Computed values

We ran DFT (r2SCAN) on a (211)-oriented surface of Cu2MgO4 (I4_1/a) (top layer Cu, then O) and found that its E_vac − E_F is 5.87 eV.

We ran DFT (r2SCAN) on the (-111) surface of CuB2S4O16 (P-1) (ending in half a plane of O over 2 O, B, O, half a plane of O and O) and found that its Cu magnetic moment (topmost sites, within atomic spheres) is 0.73 μ_B.

When Li on Zn's site in Mg2CdZnS4 (I-42m) is calculated with r2SCAN with HSE06 band edges, the ε(0/-) − E_v is 0.82 eV and the E_c − ε(0/-) is 2.64 eV.

When an O vacancy defect (v_O) in Hg2GeO4 (Fddd) (at the chemical potentials of the host's decomposition phases) is calculated with r2SCAN+rVV10 with HSE06 band edges (remark: further charges may be stable), the defect formation energy ΔH_D,q (q = +2, E_F = E_V) is -1.47 eV, the defect formation energy ΔH_D,q (q = +1, E_F = E_V) is 0.31 eV and the defect formation energy ΔH_D,q (q = 0, E_F = E_V) is 1.52 eV.

When Sb vacancy in Tl3SbS3 (R3m) is calculated with r2SCAN+rVV10 with HSE06 band edges (remark: further charges may be stable), the no. of unpaired electrons for defect charge +2 is 1, the no. of unpaired electrons for defect charge +1 is 0.00, the no. of unpaired electrons for defect charge -1 is 0.00 and the no. of unpaired electrons for defect charge -3 is 0.00.

We ran r2SCAN+rVV10 with HSE06 band edges on Sb on Se's site in GaSe (P-6m2) (site 2i at 2/3 1/3 0.15, in the growth that favours it most) and found that its defect formation energy ΔH_D,q (q = +1, E_F = E_V) is 1.91 eV, its defect formation energy ΔH_D,q (q = 0, E_F = E_V) is 1.32 eV and its defect formation energy ΔH_D,q (q = -1, E_F = E_V) is 1.54 eV.

When N substituting for Se (N_Se) in CsErZnSe3 (Cmcm) (Wyckoff site 4c, atomic coordinates 0, 0.95, 0.25) is calculated with DD-RSH-CAM (remark: further charges may be stable; 4f levels left out), the ε(+/0) − E_v is 0.15 eV, the E_c − ε(+/0) is 3.49 eV, the ε(0/-) − E_v is 0.86 eV and the E_c − ε(0/-) is 2.78 eV.

When a (110)-oriented surface of η-carbide-type Ti3Cu3O (top layer half a layer of Cu, then Ti2Cu3O) is calculated with DFT (r2SCAN), the E_vac − E_F is 3.76 eV.

We ran r2SCAN with HSE06 band edges on a Ga vacancy defect (v_Ga) in strontium hexagallate magnetoplumbite (at (0, 0, 0), Wyckoff 2a) (remark: further charges may be stable; By its imaginary polar vibration the perfect crystal would distort at 0 K, and these numbers are for the undistorted form) and found that its 0–0 transition energy for electron capture starting from charge state -2 is 2.43 eV, its reorganisation energy λ for electron capture by a centre of charge -2 is 1.04 eV, its mean energy of the phonons coupled to electron capture by a center of charge -2 is 59 meV, its S (Huang–Rhys, lower bound) for e⁻ capture at q = -2 is 17.5, its classical activation energy for non-radiative electron capture by a centre of charge -2 is 0.47 eV and its luminescence band maximum for radiative capture of an electron by the defect with charge -2 is 1.40 eV.

When Eu2PI (R-3m) is calculated with r2SCAN+rVV10, the minimum Eu–P interatomic distance is 2.93 angstrom and the minimum Eu–I interatomic distance is 3.38 angstrom.

We ran hybrid DFT (HSE06) on a (010)-oriented surface of Cu3POSe3 (Cm) (top layer CuPOSe, then Cu, from the bulk band edges) and found that its ionization energy is 5.68 eV.

When the (110) surface of ScFe2 (Fd-3m) (ending in half a plane of Fe over ScFe) is calculated with DFT (r2SCAN), the E_vac − E_F is 3.77 eV.

We ran hybrid DFT (HSE06) on a Sn self-interstitial (Sn_i) in magnesium tin nitride (I-42d) (remark: further charges may be stable) and found that its ε(+/0) − E_v is 2.15 eV and its E_c − ε(+/0) is 0.03 eV.

We ran r2SCAN with HSE06 band edges on interstitial Ge in Sr7GeN6 (Pbcn) and found that its emission FWHM at room temperature for hole capture in charge state +1 is 0.41 eV.

We ran DFT (r2SCAN) on a (10-10)-oriented surface of Fe2Co3Ge (P-3m1) (top layer half a layer of CoGe, then FeCo) and found that its out-of-plane displacement of outer cobalt atoms (positive away from the slab centre) is -0.20 angstrom and its out-of-plane displacement of outer germanium atoms (positive away from the slab centre) is -0.04 angstrom.

When the (100) surface of Hf2Ga3 (Fdd2) (ending in HfGa over Ga) is calculated with DFT (r2SCAN), the direction-averaged surface stress (tensile positive) is 1.9 N/m.